Computed values

Q: What does DFT (r2SCAN) give for Ba3Ni2P4 (space group C2/m)?
A: The interband part of Im ε(ω) at a photon energy of 0.5 eV is 23, the interband part of Im ε(ω) at a photon energy of 0.75 eV is 16, the interband part of Im ε(ω) at a photon energy of 1 eV is 11, the interband part of Im ε(ω) at a photon energy of 1.25 eV is 8.4, the interband part of Im ε(ω) at a photon energy of 1.5 eV is 7.9 and the interband part of Im ε(ω) at a photon energy of 2 eV is 7.0.

Q: What does DFT (r2SCAN) give for MgVRhIr (space group P4mm)?
A: The interband part of Im ε(ω) at a photon energy of 0.5 eV is 37, the interband part of Im ε(ω) at a photon energy of 0.75 eV is 40, the interband part of Im ε(ω) at a photon energy of 1 eV is 28, the interband part of Im ε(ω) at a photon energy of 1.25 eV is 27, the interband part of Im ε(ω) at a photon energy of 1.5 eV is 29 and the interband part of Im ε(ω) at a photon energy of 2 eV is 25.

Task: estimate the DFT (r2SCAN) result for Nb2FeAl3 (space group P63/mmc).
Answer: interband part of Im ε(ω) at a photon energy of 0.5 eV 64, interband part of Im ε(ω) at a photon energy of 0.75 eV 43, interband part of Im ε(ω) at a photon energy of 1 eV 37, interband part of Im ε(ω) at a photon energy of 1.25 eV 41, interband part of Im ε(ω) at a photon energy of 1.5 eV 28 and interband part of Im ε(ω) at a photon energy of 2 eV 22

Q: What does DFT (r2SCAN) give for BaMg5In7 (space group Imm2)?
A: The interband part of Im ε(ω) at a photon energy of 3 eV is 9.4 and the interband part of Im ε(ω) at a photon energy of 5 eV is 1.8.

Q: What does DFT (r2SCAN) give for Ba2Pt2InSn3 (space group Cm)?
A: The interband part of Im ε(ω) at a photon energy of 3 eV is 12 and the interband part of Im ε(ω) at a photon energy of 5 eV is 6.3.

Task: estimate the DFT (r2SCAN) result for BaAg2In2 (space group I4/mmm).
Answer: interband part of Im ε(ω) at a photon energy of 3 eV 8.5 and interband part of Im ε(ω) at a photon energy of 5 eV 4.7

Task: estimate the DFT (r2SCAN) result for Fe5Co (space group Cmmm).
Answer: interband part of Im ε(ω) at a photon energy of 3 eV 16 and interband part of Im ε(ω) at a photon energy of 5 eV 6.0

Q: What does DFT (r2SCAN) give for La4ScZn5 (space group P4/mmm)?
A: The interband part of Im ε(ω) at a photon energy of 3 eV is 8.0 and the interband part of Im ε(ω) at a photon energy of 5 eV is 5.9.

Task: estimate the DFT (r2SCAN) result for Ca8LaPd6 (space group R-3).
Answer: interband part of Im ε(ω) at a photon energy of 3 eV 6.8 and interband part of Im ε(ω) at a photon energy of 5 eV 5.3

Task: estimate the DFT (r2SCAN) result for Y4Pd3Si (space group Pmm2).
Answer: interband part of Im ε(ω) at a photon energy of 0.5 eV 45, interband part of Im ε(ω) at a photon energy of 0.75 eV 37, interband part of Im ε(ω) at a photon energy of 1 eV 38, interband part of Im ε(ω) at a photon energy of 1.25 eV 27, interband part of Im ε(ω) at a photon energy of 1.5 eV 21 and interband part of Im ε(ω) at a photon energy of 2 eV 15

Q: What does DFT (r2SCAN) give for PdSbAs (space group P213)?
A: The interband part of Im ε(ω) at a photon energy of 3 eV is 25 and the interband part of Im ε(ω) at a photon energy of 5 eV is 6.6.

Task: estimate the DFT (r2SCAN) result for Y5In2Si2 (space group Cmce).
Answer: interband part of Im ε(ω) at a photon energy of 3 eV 11 and interband part of Im ε(ω) at a photon energy of 5 eV 7.5

Q: What does DFT (r2SCAN) give for Ni2IrSb6 (space group P-31m)?
A: The interband part of Im ε(ω) at a photon energy of 0.5 eV is 23, the interband part of Im ε(ω) at a photon energy of 0.75 eV is 20, the interband part of Im ε(ω) at a photon energy of 1 eV is 20, the interband part of Im ε(ω) at a photon energy of 1.25 eV is 20, the interband part of Im ε(ω) at a photon energy of 1.5 eV is 30 and the interband part of Im ε(ω) at a photon energy of 2 eV is 46.

Task: estimate the DFT (r2SCAN) result for FeRh4Zn2Ga (space group P4/mmm).
Answer: interband part of Im ε(ω) at a photon energy of 0.5 eV 19, interband part of Im ε(ω) at a photon energy of 0.75 eV 19, interband part of Im ε(ω) at a photon energy of 1 eV 24, interband part of Im ε(ω) at a photon energy of 1.25 eV 26, interband part of Im ε(ω) at a photon energy of 1.5 eV 24 and interband part of Im ε(ω) at a photon energy of 2 eV 23

Task: estimate the DFT (r2SCAN) result for Mg3Au4Al7 (space group C2/m).
Answer: interband part of Im ε(ω) at a photon energy of 3 eV 13 and interband part of Im ε(ω) at a photon energy of 5 eV 3.5

Q: What does DFT (r2SCAN) give for BaSr2Au6 (space group P6/mmm)?
A: The interband part of Im ε(ω) at a photon energy of 0.5 eV is 36, the interband part of Im ε(ω) at a photon energy of 0.75 eV is 14, the interband part of Im ε(ω) at a photon energy of 1 eV is 5.6, the interband part of Im ε(ω) at a photon energy of 1.25 eV is 4.6, the interband part of Im ε(ω) at a photon energy of 1.5 eV is 8.6 and the interband part of Im ε(ω) at a photon energy of 2 eV is 12.

Q: What does DFT (r2SCAN) give for TaNiRhCu (space group I-4m2)?
A: The interband part of Im ε(ω) at a photon energy of 3 eV is 18 and the interband part of Im ε(ω) at a photon energy of 5 eV is 11.

Task: estimate the DFT (r2SCAN) result for Ca4In2Ga (space group R-3m).
Answer: interband part of Im ε(ω) at a photon energy of 0.5 eV 56, interband part of Im ε(ω) at a photon energy of 0.75 eV 39, interband part of Im ε(ω) at a photon energy of 1 eV 41, interband part of Im ε(ω) at a photon energy of 1.25 eV 32, interband part of Im ε(ω) at a photon energy of 1.5 eV 22 and interband part of Im ε(ω) at a photon energy of 2 eV 13

Task: estimate the DFT (r2SCAN) result for BaHg4F12 (space group Im-3m).
Answer: interband part of Im ε(ω) at a photon energy of 0.5 eV 7.1, interband part of Im ε(ω) at a photon energy of 0.75 eV 1.7, interband part of Im ε(ω) at a photon energy of 1 eV 0.57, interband part of Im ε(ω) at a photon energy of 1.25 eV 0.25, interband part of Im ε(ω) at a photon energy of 1.5 eV 0.14 and interband part of Im ε(ω) at a photon energy of 2 eV 0.38

Task: estimate the DFT (r2SCAN) result for Sc6PSe2S3 (space group C2/m).
Answer: interband part of Im ε(ω) at a photon energy of 0.5 eV 111, interband part of Im ε(ω) at a photon energy of 0.75 eV 38, interband part of Im ε(ω) at a photon energy of 1 eV 14, interband part of Im ε(ω) at a photon energy of 1.25 eV 8.1, interband part of Im ε(ω) at a photon energy of 1.5 eV 5.0 and interband part of Im ε(ω) at a photon energy of 2 eV 3.2

Q: What does DFT (r2SCAN) give for Sc2Rh12Si7 (space group P-3)?
A: The interband part of Im ε(ω) at a photon energy of 3 eV is 11 and the interband part of Im ε(ω) at a photon energy of 5 eV is 8.4.

Q: What does DFT (r2SCAN) give for Ba2Mg3AgGe4 (space group P-4m2)?
A: The interband part of Im ε(ω) at a photon energy of 3 eV is 17 and the interband part of Im ε(ω) at a photon energy of 5 eV is 5.7.

Q: What does DFT (r2SCAN) give for Y2Cu2Sn (space group Immm)?
A: The interband part of Im ε(ω) at a photon energy of 0.5 eV is 38, the interband part of Im ε(ω) at a photon energy of 0.75 eV is 35, the interband part of Im ε(ω) at a photon energy of 1 eV is 33, the interband part of Im ε(ω) at a photon energy of 1.25 eV is 29, the interband part of Im ε(ω) at a photon energy of 1.5 eV is 25 and the interband part of Im ε(ω) at a photon energy of 2 eV is 14.

Q: What does DFT (r2SCAN) give for Pd6Pt2Al (space group C2/m)?
A: The interband part of Im ε(ω) at a photon energy of 3 eV is 11 and the interband part of Im ε(ω) at a photon energy of 5 eV is 5.2.